Computed values

gas-phase dissociative ionization e⁻ + Zr(CH2tBu)Cl3 → ZrCl3⁺ + CH2tBu + 2 e⁻; ωB97M-V//ωB97X-D3(BJ) (remark: not checked against measurements); 0 K thermochemical limit for the reaction: 10.79 eV
gas-phase dissociative electron attachment e⁻ + InH(OMe) → InH + OCH3⁻; ωB97M-V//ωB97X-D3(BJ) (remark: not checked against measurements); 0 K thermochemical limit for the reaction: 0.30 eV
e + SiF(NH2) → F + Si(NH2)+ + 2e (dissociative ionization, gas phase); ωB97M-V//ωB97X-D3(BJ) (remark: not checked against measurements); 0 K thermochemical limit for the reaction: 13.02 eV
the gas-phase dissociative electron attachment e⁻ + MnH(CO)2 → MnH(CO)⁻ + CO; r²SCAN-D4//ωB97X-D3(BJ) (remark: not checked against measurements; a ground state's spin is unsure); 0 K thermochemical limit for the reaction: 0.25 eV
gas-phase ion-pair formation e⁻ + SiI(NMe2)2 → SiI(NMe2)⁺ + NMe2⁻ + e⁻; B2GP-PLYP-D3(BJ)//ωB97X-D3(BJ) (remark: not checked against measurements); 0 K thermochemical limit for the reaction: 9.70 eV
gas-phase dissociative ionization e⁻ + SiCpF → SiCp + F⁺ + 2 e⁻; PBE0-D3(BJ)//ωB97X-D3(BJ) (remark: not checked against measurements); 0 K thermochemical limit for the reaction: 23.53 eV
gas-phase DEA reaction SiH4 + e⁻ → SiH3 + H⁻; ωB97M-V//ωB97X-D3(BJ) (remark: not checked against measurements); 0 K thermochemical limit for the reaction: 3.16 eV
gas-phase dissociative electron attachment e⁻ + TaCl3(NEtMe) → TaCl3⁻ + NEtMe; B2GP-PLYP-D3(BJ)//ωB97X-D3(BJ) (remark: not checked against measurements; a ground state's spin is unsure); 0 K thermochemical limit for the reaction: 2.75 eV
gas-phase ion-pair formation e⁻ + Ru(OMe) → Ru⁺ + OCH3⁻ + e⁻; PBE0-D3(BJ)//ωB97X-D3(BJ) (remark: not checked against measurements; an atom's spin-orbit lowering may be too small); 0 K thermochemical limit for the reaction: 8.57 eV
fragmentation of gaseous GeH(SiH3) into GeH and SiH3⁻ upon electron capture; PBE0-D3(BJ)//ωB97X-D3(BJ) (remark: not checked against measurements); 0 K thermochemical limit for the reaction: 1.09 eV
the gas-phase dissociative ionization e⁻ + CoOBr → CoBr + O⁺ + 2 e⁻; PBE0-D3(BJ)//ωB97X-D3(BJ) (remark: not checked against measurements); 0 K thermochemical limit for the reaction: 17.91 eV
gas-phase ion-pair formation e⁻ + RhCp(CO) → Rh(CO)⁺ + Cp⁻ + e⁻; PBE0-D3(BJ)//ωB97X-D3(BJ) (remark: not checked against measurements; a ground state's spin is unsure); 0 K thermochemical limit for the reaction: 8.97 eV
gas-phase DEA reaction SeH(SiH3) + e⁻ → Se(SiH3)⁻ + H; CCSD(T)//ωB97X-D3(BJ) (remark: not checked against measurements); 0 K thermochemical limit for the reaction: 0.60 eV
the gas-phase dissociative ionization e⁻ + ReMe3 → ReMe2 + CH3⁺ + 2 e⁻; r²SCAN-D4//ωB97X-D3(BJ) (remark: not checked against measurements); 0 K thermochemical limit for the reaction: 12.94 eV
gas-phase dissociative electron attachment e⁻ + CH2=CF → CF⁻ + CH2, parent molecule: 1-fluorovinyl radical; PBE0-D3(BJ)//ωB97X-D3(BJ) (remark: not checked against measurements); 0 K thermochemical limit for the reaction: 4.88 eV
gas-phase dissociative electron attachment e⁻ + MoO2Cl2(OMe2) → MoOCl2(OMe2) + O⁻; r²SCAN-D4//ωB97X-D3(BJ) (remark: not checked against measurements); 0 K thermochemical limit for the reaction: 4.54 eV
gas-phase dissociative electron attachment e⁻ + AlMe(SMe) → Al(SMe)⁻ + CH3; ωB97M-V//ωB97X-D3(BJ) (remark: not checked against measurements); 0 K thermochemical limit for the reaction: 1.39 eV
gas-phase ion-pair formation e⁻ + TiCp2Me2 → TiCp2Me⁺ + CH3⁻ + e⁻; PBE0-D3(BJ)//ωB97X-D3(BJ) (remark: not checked against measurements); 0 K thermochemical limit for the reaction: 7.97 eV
gas-phase dissociative ionization e⁻ + Hf(NMe2)3(OMe) → Hf(NMe2)2(OMe)⁺ + NMe2 + 2 e⁻; B2GP-PLYP-D3(BJ)//ωB97X-D3(BJ) (remark: not checked against measurements); 0 K thermochemical limit for the reaction: 9.54 eV
e + SiH2(PH3) → H + SiH(PH3)+ + 2e (dissociative ionization, gas phase); CCSD(T)//ωB97X-D3(BJ) (remark: not checked against measurements); 0 K thermochemical limit for the reaction: 10.07 eV
gas-phase dissociative ionization e⁻ + IrCp(CO)(PH3) → IrCp(CO) + PH3⁺ + 2 e⁻; B2GP-PLYP-D3(BJ)//ωB97X-D3(BJ) (remark: not checked against measurements; a ground state's spin is unsure); 0 K thermochemical limit for the reaction: 12.52 eV
gas-phase DEA reaction GaH(OH)2 + e⁻ → Ga(OH)2 + H⁻; CCSD(T)//ωB97X-D3(BJ) (remark: not checked against measurements); 0 K thermochemical limit for the reaction: 2.71 eV
the gas-phase dissociative electron attachment e⁻ + TiCl3(SMe) → TiCl3⁻ + SMe; PBE0-D3(BJ)//ωB97X-D3(BJ) (remark: not checked against measurements); 0 K thermochemical limit for the reaction: 0.58 eV
the gas-phase dissociative ionization e⁻ + Sn(CH2tBu)Cl3 → SnCl3 + CH2tBu⁺ (rearranged) + 2 e⁻; r²SCAN-D4//ωB97X-D3(BJ) (remark: not checked against measurements); 0 K thermochemical limit for the reaction: 9.04 eV